AgLaNiSi2 in P4/nmm | PET-OMat-S (machine-learned potential) | K_0: 107 GPa
B2Ba2CaS6 in C2/m | DFT (PBEsol) | K_0: 43 GPa
Pd4Ag5 in I4/mmm | DFT (PBEsol) | K_0: 152 GPa
Sc8C4N in R-3m | HSE06 hybrid DFT | K_0: 114 GPa
Hf2S in P-3m1 | DFT (PBEsol) | K_0: 145 GPa
BrClCu2I4 in Pm | r2SCAN meta-GGA | K_0: 18 GPa
Cd6SSe2Te3 in Cm | DFT (PBEsol) | K_0: 46 GPa
BaNiZnGe2 in F222 | DFT (PBEsol) | K_0: 68 GPa
Hg3MgSTe3 in Amm2 | r2SCAN meta-GGA | K_0: 42 GPa
Cd2PSb3Sn2 in C2 | r2SCAN meta-GGA | K_0: 47 GPa
Cd4Hg2SSeTe4 in C222 | r2SCAN meta-GGA | K_0: 45 GPa
AgGa2LiS4 in I-4 | HSE06 hybrid DFT | K_0: 55 GPa
Bi4Mg2Ni4TiZr in I-4 | PET-OMat-S (machine-learned potential) | K_0: 91 GPa
COZr4 in P2/m | HSE06 hybrid DFT | K_0: 150 GPa
CdPSSe2 in C2/m | PET-OMat-S+D3(BJ) (machine-learned potential) | K_0: 26 GPa
Sc2Mn3Ge in P63/mmc | MACE-MPA-0 (machine-learned potential) | K_0: 124 GPa
Au4Hg3ZnZr8 in Immm | PET-OMAD-S (machine-learned potential) | K_0: 118 GPa
Ge4S3SnTe2 in R3m | DFT (PBEsol) | K_0: 46 GPa
Hf3NiRu2 in P4/mmm | MACE-MPA-0 (machine-learned potential) | K_0: 165 GPa
AuInSn in F-43m | DFT-LDA | K_0: 85 GPa
IrO8RhSr2 in C2 | MACE-MPA-0 (machine-learned potential) | K_0: 60 GPa
BaPd4Sr3Te4 in C2 | MACE-MPA-0 (machine-learned potential) | K_0: 47 GPa
AuGaS2 in Ibam | rev-vdW-DF2 | K_0: 30 GPa
MnZr4 in I4/m | DFT (PBEsol) | K_0: 108 GPa
Al2AsIn2PSb2 in Cmm2 | r2SCAN meta-GGA | K_0: 59 GPa
RbNaCuP in P21/m | DFT (PBEsol) | K_0: 19 GPa
Al4Co8Sc3Zr in Pm-3m | r2SCAN meta-GGA | K_0: 142 GPa
InAl3P3Sb in Pm | r2SCAN meta-GGA | K_0: 73 GPa
Bi2KO4Rb in C2 | DFT (PBEsol) | K_0: 28 GPa
Co4P4Te3Se in Pc | HSE06 hybrid DFT | K_0: 123 GPa
Ag2CdGeSe3Te in Cm | DFT (PBEsol) | K_0: 51 GPa
Se2TeZn3 in I-4m2 | MACE-MPA-0 (machine-learned potential) | K_0: 51 GPa